Compound; Symmetry; System; Method; Remark; Result
alpha-Ge; -; v_Ge-O_i pair, net spin 0 μB at charge 0 and 1 μB at charge -1; HSE06; -; "configuration-coordinate difference ΔQ between the q = 0 and q = -1 equilibrium geometries 2.83 amu^½ Å; largest atom displacement on changing charge state, 0/-1 0.13 Å"
bare AlN(10-10); -; "C atom (bonded to 2 F and 2 C; one of 4 alike) of intact adsorbed octafluorocyclobutane, coverage 1.08 per nm²"; r²SCAN ΔSCF on r²SCAN+rVV10 geometries; "not checked against measurements; less sure, as electrons probably drifted into a level that the hole pulls down"; "core-level C 1s binding-energy shift (relative to C bonded to 2 F and 2 C in gaseous C4F8) -0.70 eV; final-state (screening) part of the C 1s shift (relative to C bonded to 2 F and 2 C in gaseous C4F8) -1.33 eV"
reaction Rh(acac) + HF → RhH(acac)F in the gas phase; -; acac: acetylacetonate; ωB97X-D3(BJ); a ground state's spin is unsure; Hirshfeld atomic charge on rhodium in reactant 1 0.36 e
SiCl-covered Rh(100); -; 1.16 nm² cell; rev-vdW-DF2; -; "work function at an adsorbate density of 0.9 nm⁻² 5.55 eV; mean net charge per adsorbate from Bader analysis, coverage 0.9 per nm² 0.59 e; work function at an adsorbate density of 6.9 nm⁻² 5.76 eV; mean net charge per adsorbate from Bader analysis, coverage 6.9 per nm² 0.66 e; work function at an adsorbate density of 7.7 nm⁻² 5.67 eV; mean net charge per adsorbate from Bader analysis, coverage 7.7 per nm² 0.70 e"
monoclinic HfO2; -; N_O-v_O pair, on the O site with 4 Hf neighbours at a mean 2.20 Å and the O site with 4 Hf neighbours at a mean 2.20 Å, net spin 0 μB at charge -1 and 1 μB at charge -2, in a metastable form at charge -2; HISS; "the pair isn't bound at some charges; the host also self-traps holes; such values missed their lab check"; luminescence band width at 0 K for capture of a hole by the defect with charge -2 0.48 eV
wurtzite GaN; -; Cd_Ga-Mn_Ga pair, charge -1, spin 2, about Cs symmetry, nucleus: Mn with 4 N at 1.87 to 2.01 Å, part of the defect and with the most spin; HSE06; "transition-metal guests' couplings missed their lab check; the orbital term is left out, and may be large"; "isotropic part of the manganese-55 hyperfine interaction -101 MHz; dipolar part T of the ⁵⁵Mn hyperfine interaction (A∥ = a_iso + 2T) -19.9 MHz"
clean Ta(110); -; ordered monolayer of the phosphonic acid C4H11O3P (R-PO(OH)2 → RPO3* + H2, R = butyl), 5.21 molecules per nm², 2 per cell; optB88-vdW on rev-vdW-DF2 geometries; "not checked against measurements; noisy by about 0.05 eV"; substrate work function before coating 4.99 eV
rutile SnO2; P42/mnm; Ag on Sn's site, net spin 1 μB at charge 0 and 2 μB at charge -1; r2SCAN; such barriers missed their lab check, and real ones can be far lower; "classical barrier to electron trapping by the defect in charge state 0, from configuration-coordinate curves 0.01 eV; E_b (Marcus), electron capture, q = 0 0.01 eV; Marcus-theory energy barrier to hole capture, initial charge -1 0.01 eV"
second intermediate minimum on the reaction path for Si–N bond rupture by H2O with H3PO4 assistance in the water-solvated SiN_x model cluster Si(NH2)(OH)2-NH2; -; "3 further explicit waters, etchant at 1 mol/L, associative path; at this point: adduct"; ωB97M-V/SMD//B3LYP-D4; -; "Wiberg bond index (WBI) for the Si-N bond to the departing group 0.74; IAO charge on the leaving N -1.01 e"
reaction ZrCpCl3* + SiCl3* → ZrCpCl2* + SiCl4* on Si-terminated ZrSi2(021) (axes c < a < b); -; -; harmonic transition-state theory on rev-vdW-DF2; "this method missed its lab check on barriers; only an estimate, as no saddle converged; further bonds break past the saddle"; "lg(k_f/s⁻¹) at 200 °C, site-normalised, unit coverages 5.4; lg(k_f/s⁻¹) at 300 °C, site-normalised, unit coverages 6.7; lg(k_f/s⁻¹) at 400 °C, site-normalised, unit coverages 7.5; log10 of the backward rate constant in site⁻¹ s⁻¹ at 300 °C and unit coverages 12.6"
clean W(110); -; one impact of a neutral 75 eV Ar atom, incident along the normal, aimed at a point 0.1 Å from the middle of the widest gap between the top atoms, on a line that passes 1.57 Å from W at the top and 1.73 Å from W at the top, slab at 0 K, at the moment of the greatest force on the projectile; PBEsol on r²SCAN geometries; "not checked against measurements; one trajectory, not a mean"; E_pot − E_pot(slab at rest, projectile at ∞) 49.79 eV
B-doped GaSb (F-43m, 5.5×10²⁰ cm⁻³, 3.12% of Ga sites substituted); -; periodic array of neutral dopants, at the undoped r2SCAN+rVV10 lattice, no spin-orbit coupling; LAK on r²SCAN geometries; not checked against measurements; "E_c(L) − E_CBM in the undoped host 0.126 eV; doping-induced shift of the L valley relative to the conduction band edge 0.032 eV; energy of the Δ valley (0.81 of the way from Γ to X) above the conduction band minimum in the undoped host 0.455 eV; doped-minus-undoped energy of the conduction valley at fraction 0.81 along Γ–X, each referenced to its own band edge 0.063 eV"
Ge–Si bond cleavage in Ge(OH)3-SiH3 (SiGe cluster model) by HF2⁻ and NH4⁺ in aqueous solution; -; 3 further explicit waters, etchant at 1 mol/L, its parts already together, an alternative to the lowest path found, associative path; LC-ωPBE-D3(BJ)/SMD//B3LYP-D4; "this method missed its lab check; ωB97M-V's barriers for Ge and SiGe are far above those from measured etch rates"; Gibbs free energy barrier at 25 °C (largest rise from the reactants or any preceding minimum) 180.7 kJ mol⁻¹
reaction H2* → 2 H* on Si-terminated NiSi2(111) precovered with 7.8 H per nm²; -; 1.15 nm² cell; rev-vdW-DF2; DFT didn't follow the whole path; "H–H distance at the transition state (breaking bond) 1.20 Å; transition-state imaginary-mode wavenumber with immobile slab atoms, sign dropped 774 1/cm; net Bader charge on the adsorbate in the activated complex -0.24 e; ZPE correction to the forward barrier 0.02 eV"
P-4m2 GaAlAs2 doped with 1.4×10²¹ cm⁻³ Cd (12.5% of the Al sites); -; ordered alloy, periodic array of neutral dopants, at the undoped r2SCAN lattice, no spin-orbit coupling; HSE06 on r²SCAN geometries; this method missed its lab check; "shift of the absorption onset to higher energy on adding as many holes to the rigid bands of the undoped host 0.389 eV; optical m* (undoped host, RBA, same hole density p) 0.494 mₑ; unscreened plasma frequency ħω_p (rigid-band model of the undoped host, same hole density) 1.95 eV"
alpha-quartz SiO2; P3_221, #154; Hf_Si-F_i pair, net spin 0 μB at charge +1 and 1 μB at charge 0, in a metastable form at charge 0; DD-r²SCAN; "it has rearranged away from the named sites; the same atoms are lower as another defect; a lower electronic state was found; one vibration describes it poorly; such values missed their lab check"; "Huang-Rhys parameter for charge state +1, from the relaxed geometry of charge state 0 130; effective phonon energy ħΩ in charge state +1, along the +1/0 configuration coordinate 25 meV; Huang-Rhys parameter for charge state 0, from the relaxed geometry of charge state +1 270; effective phonon energy ħΩ in charge state 0, along the +1/0 configuration coordinate 28 meV"
hexagonal V2AlC; P6_3/mmc, #194; oxygen trapped by the carbon vacancy, O next to 6 V, including the vacancy's formation, O taken from O2 gas, removed C referred to the pure element; PBEsol on rescaled r²SCAN geometries; not checked against measurements; "E_sol (no ZPE) -2.03 eV; energy of solution corrected for zero-point vibrations using r2SCAN frequencies -1.99 eV"
dissociation of adsorbed CH3O into adsorbed CH3 and O on the Co/Si-terminated CoSi2(110) surface; -; -; harmonic transition-state theory on optB88-vdW//rev-vdW-DF2; the same calculation in rev-vdW-DF2 missed its lab check on barriers; "log10(k_f/s⁻¹) at 200 °C 2.3; log10(k_f/s⁻¹) at 300 °C 4.4; log10(k_f/s⁻¹) at 400 °C 5.9; log10 of the backward rate constant in site⁻¹ s⁻¹ at 300 °C and unit coverages -4.5"
ferroelectric LiNbO3; R3c, #161; Ar_i defect, with the pure elements as reservoirs; HSE06; "a lower state may be missing; the guest may have taken a host atom's site; not checked against measurements"; "formation energy for E_F in the middle of the band gap 4.80 eV; lowest-formation-energy charge state at midgap 0.00 e; defect formation energy ΔH_D,q (q = +4, E_F = E_V) -2.21 eV; defect formation energy ΔH_D,q (q = +2, E_F = E_V) 0.83 eV; defect formation energy ΔH_D,q (q = 0, E_F = E_V) 4.80 eV"
c-BN; -; Mg_B-H_i pair, charge +1, spin 1/2, about Cs symmetry, nucleus: N with 4 B at 1.55 to 1.57 Å, 2.36 Å from the atom with the most spin; PBEsol on HSE06 geometries; probably depends on the cell's size; "a_iso(¹⁴N) 2.03 MHz; dipolar hyperfine coupling T of ¹⁴N (A∥ = A_iso + 2T) 2.58 MHz; C_Q(¹⁴N) 0.35 MHz; ∫(ρ↑ − ρ↓) dV over the atom's Voronoi cell 0.041 electrons"
reactant complex of the gas-phase abstraction Ta((CH3)3CN)(N(CH3)2)3 + OH → Ta((CH3)3CN)(CH3NCH2)(N(CH3)2)2 + H2O; -; doublet; ωB97X-D3(BJ); -; "molar entropy at 298 K and 1 bar referenced to the isolated reactants -125.0 J/(mol K); length of the extra tantalum-oxygen bond connecting the two reaction partners 2.00 Å; bond order (Mayer) of the additional Ta···O bonding interaction between the reactants 1.01; Hirshfeld group charge Q of the atoms originating from the first reactant 0.23 e; summed atomic spin populations Σρ_spin of the reactant 1 fragment 1.00"
trigonal Ta2C; P-3m1, #164; Li_i defect; optB86b-vdW on r²SCAN geometries; not checked against measurements; dissolution energy of Li, referenced to bulk Li 3.52 eV
the reaction OH* → H* + O* on Si/Ti-terminated C54-TiSi2(131) (axes a < b < c); -; -; harmonic transition-state theory on r²SCAN+rVV10//rev-vdW-DF2; "the same calculation in rev-vdW-DF2 missed its lab check on barriers; the surface itself rearranges"; "log10(k_f/s⁻¹) at 200 °C 3.5; log10(k_f/s⁻¹) at 300 °C 4.9; log10(k_f/s⁻¹) at 400 °C 5.9; log10 of the backward rate constant in site⁻¹ s⁻¹ at 300 °C and unit coverages -0.4"
amorphous phase of In-Ga-Zn-O with 3:2:1 cation stoichiometry; -; "O atom (bonded to 1 In, 1 Ga and 1 Zn; 2.57 Å from the defect) at an O vacancy holding two H (charge +2; as one H on metal and a hydroxyl; the missing O was bonded to 2 In, 1 Ga and 1 Zn; nearest metals Zn at 1.8 Å, Ga at 1.9 Å, In at 2.8 Å, In at 2.8 Å and In at 3.2 Å)"; HSE06 on r²SCAN geometries; "such values missed their lab check; a learned potential made the glass"; ¹⁷O quadrupole coupling constant (C_Q) 3.34 MHz
Si–O bond cleavage in Si(OSiH3)(OH)2-OH (SiO2 cluster model) by HF2⁻ and NH4⁺ in aqueous solution; -; 3 further explicit waters, etchant at 1 mol/L, its parts already together, associative path; r²SCAN-D4/SMD//B3LYP-D4; this method missed its lab check; "Gibbs free energy barrier at 25 °C (largest rise from the reactants or any preceding minimum) 37.9 kJ mol⁻¹; per-bond log10 TST rate (rate in s⁻¹) for 1 M preassociated etchant at T = 25 °C 6.1"
orthorhombic Si2CN4; Aea2, #41; Ga_C defect; HSE06; not checked against measurements; "zero-phonon line energy E_ZPL for capture of an electron by the defect with charge 0 4.16 eV; relaxation energy for electron capture in charge state 0 0.80 eV; mean phonon energy ħω for electron capture at q = 0 88 meV; lower limit on the Huang–Rhys factor for electron capture by a center of charge 0 9.2; classical activation energy for non-radiative electron capture by a centre of charge 0 3.51 eV; peak photon energy emitted if electron capture by the 0 charge state is radiative 3.36 eV"
(01-12) surface of α-AlF3 at its hexacoordinate site; -; reaction Al* + 3 F* + NH3(g) → Al vacancy + AlF2(NH2)(g) + HF(g) at a top Al atom (originally bonded to 6 F), 1.92 nm² cell; HSE06-D3(BJ)//r²SCAN+rVV10; r2SCAN+rVV10 missed its lab check on which materials etch; ΔE_rxn per atom removed (overall reaction) 6.10 eV
Ga at the Cu(111)/TaN(0001) coincidence interface with N-terminated WC-type TaN; -; one solute atom per 0.66 nm², matched at 4:3 surface cells, rotated by 30°, TaN strained by -0.6% and -0.6%; RPBE; "not checked against measurements; an idealized interface, with no sites tried inside the TaN"; ΔE_seg for the most stable segregation site, bulk Cu substitutional reference (negative = attractive) -0.07 eV
α-quartz GeO2; -; Hf_Ge-v_Ge pair, charge -1, spin 1/2, about C1 symmetry, nucleus: O with 1 O at 1.31 Å and 1 Ge at 1.85 Å, 1.31 Å from the atom with the most spin; r²SCAN on HSE06 geometries; in a test radical the isotropic part was over 25% off the all-electron value; "isotropic ¹⁷O hyperfine constant A_iso -42.5 MHz; axial component of the ¹⁷O hyperfine tensor, (A∥ − A_iso)/2 -56.6 MHz"
amorphous In-Ga-Zn oxide (In:Ga:Zn = 1:2:1); -; "O atom (neighbours Ga at 1.88 Å (which has 3 O), Zn at 1.95 Å (5 O), Zn at 2.06 Å (4 O), In at 2.18 Å (6 O); 2.83 Å from the defect) at an O vacancy (charge +1; the missing O was bonded to 3 Ga; nearest metals Ga at 1.8 Å, Ga at 1.9 Å, Ga at 2.2 Å, Zn at 2.8 Å and Ga at 3.5 Å)"; r2SCAN; "not checked against measurements; a learned potential made the glass; this form is never the stable one in HSE06"; "A_iso(¹⁷O) -59.2 MHz; ¹⁷O HFC tensor principal value of least magnitude -48.7 MHz; principal ¹⁷O hyperfine coupling constant of intermediate magnitude -48.9 MHz; ¹⁷O hyperfine principal value (largest in magnitude) -80.0 MHz"
amorphous In-Zn-O with In:Zn = 1:3; -; O atom (bonded to 2 In and 2 Zn at 1.96 to 2.18 Å), defect-free, quenched sample 6; HSE06 on r²SCAN geometries; "such values missed their lab check; a learned potential made the glass"; ¹⁷O quadrupole coupling constant (C_Q) 1.24 MHz
interstitial Ti in a-SiN:H with 20 at.% H; -; charge +2, Fermi level at mid-gap, mean over cells' lowest sites; HSE06 on r²SCAN geometries; "not checked against measurements; the glass is a bond-switching model"; E_sol vs. isolated Ti atom -3.78 eV